First-principles data

Calculations on gaseous SbH3 (name: antimony trihydride) with ωB97M-V without VV10//ωB97X-D3(BJ) (remark: not checked against measurements) yield an isotropic static electronic polarizability of 6.85 Å^3.
With ωB97M-V without VV10//ωB97X-D3(BJ), we obtain for gaseous TeOBr (name: bromooxotellurium) (remark: not checked against measurements) an isotropic static electronic polarizability of 9.61 Å^3.
With ωB97M-V without VV10//ωB97X-D3(BJ), we obtain for gaseous Nb(NtBu) (name: (tert-butylimido)niobium) (remark: not checked against measurements) an isotropic static electronic polarizability of 24.1 Å^3.
With ωB97M-V without VV10//ωB97X-D3(BJ), we obtain for gaseous SiI(NMe2)3 (name: tris(dimethylamino)iodosilane) (remark: not checked against measurements) an isotropic static electronic polarizability of 23.8 Å^3.
With ωB97M-V without VV10//ωB97X-D3(BJ), we obtain for gaseous B(AsH3) (name: (arsine)boron) (remark: not checked against measurements) an isotropic static electronic polarizability of 10.1 Å^3.
Calculations on gaseous ZnMe2(py) (name: dimethyl(pyridine)zinc) with ωB97M-V without VV10//ωB97X-D3(BJ) (remark: not checked against measurements) yield an isotropic static electronic polarizability of 17.5 Å^3.
Calculations on gaseous Si(nPr) (name: propylsilicon) with ωB97M-V without VV10//ωB97X-D3(BJ) (remark: not checked against measurements) yield an isotropic static electronic polarizability of 11.4 Å^3.
With ωB97M-V without VV10//ωB97X-D3(BJ), we obtain for gaseous Cu(NH2)(acac) (name: (acetylacetonato)(amido)copper) (remark: not checked against measurements) an isotropic static electronic polarizability of 17.5 Å^3.
Calculations on gaseous AsH2(OSiMe3) (name: (trimethylsiloxy)arsine) with ωB97M-V without VV10//ωB97X-D3(BJ) (remark: not checked against measurements) yield an isotropic static electronic polarizability of 14.4 Å^3.
Calculations on gaseous VF (name: vanadium monofluoride) with ωB97M-V without VV10//ωB97X-D3(BJ) (remark: not checked against measurements) yield an isotropic static electronic polarizability of 10.4 Å^3.
Calculations on gaseous AlMe3 (name: trimethylaluminium (TMA)) with ωB97M-V without VV10//ωB97X-D3(BJ) (remark: not checked against measurements) yield an isotropic static electronic polarizability of 9.89 Å^3.
With ωB97M-V without VV10//ωB97X-D3(BJ), we obtain for gaseous Y(tBu)Cl2 (name: (tert-butyl)dichloroyttrium) (remark: not checked against measurements) an isotropic static electronic polarizability of 17.7 Å^3.
Calculations on gaseous SbMe2(NHMe) (name: dimethyl(methylamido)antimony) with ωB97M-V without VV10//ωB97X-D3(BJ) (remark: not checked against measurements) yield an isotropic static electronic polarizability of 13.6 Å^3.
With ωB97M-V without VV10//ωB97X-D3(BJ), we obtain for gaseous FeI(CO)3 (name: tricarbonyliodoiron) (remark: not checked against measurements; a ground state's spin is unsure) an isotropic static electronic polarizability of 16.7 Å^3.
With ωB97M-V without VV10//ωB97X-D3(BJ), we obtain for gaseous InMe(tBu) (name: (tert-butyl)(methyl)indium) (remark: not checked against measurements) an isotropic static electronic polarizability of 17.8 Å^3.
With ωB97M-V without VV10//ωB97X-D3(BJ), we obtain for gaseous Sn(NEtMe) (name: (ethylmethylamido)tin) (remark: not checked against measurements) an isotropic static electronic polarizability of 15.0 Å^3.
Calculations on gaseous SiCl3(NSi2H6) (name: trichloro(disilylamino)silane) with ωB97M-V without VV10//ωB97X-D3(BJ) (remark: not checked against measurements) yield an isotropic static electronic polarizability of 17.9 Å^3.
Calculations on gaseous TaCl2Br3 (name: tribromodichlorotantalum) with ωB97M-V without VV10//ωB97X-D3(BJ) (remark: not checked against measurements) yield an isotropic static electronic polarizability of 20.7 Å^3.
Calculations on gaseous Pt(CO)4 (name: tetracarbonylplatinum) with ωB97M-V without VV10//ωB97X-D3(BJ) (remark: not checked against measurements) yield an isotropic static electronic polarizability of 14.3 Å^3.
Calculations on gaseous ZrCl4(SMe2) (name: tetrachloro(dimethyl sulfide)zirconium) with ωB97M-V without VV10//ωB97X-D3(BJ) (remark: not checked against measurements) yield an isotropic static electronic polarizability of 21.5 Å^3.
With ωB97M-V without VV10//ωB97X-D3(BJ), we obtain for gaseous WO(OMe) (name: methoxooxotungsten) (remark: not checked against measurements) an isotropic static electronic polarizability of 9.82 Å^3.
Calculations on gaseous LaOCl (name: chlorooxolanthanum) with ωB97M-V without VV10//ωB97X-D3(BJ) (remark: not checked against measurements) yield an isotropic static electronic polarizability of 8.36 Å^3.
Calculations on gaseous Cu(allyl) (name: (allyl)copper) with ωB97M-V without VV10//ωB97X-D3(BJ) (remark: not checked against measurements) yield an isotropic static electronic polarizability of 11.3 Å^3.
With ωB97M-V without VV10//ωB97X-D3(BJ), we obtain for gaseous InCl3(NCMe) (name: (acetonitrile)trichloroindium) (remark: not checked against measurements) an isotropic static electronic polarizability of 16.0 Å^3.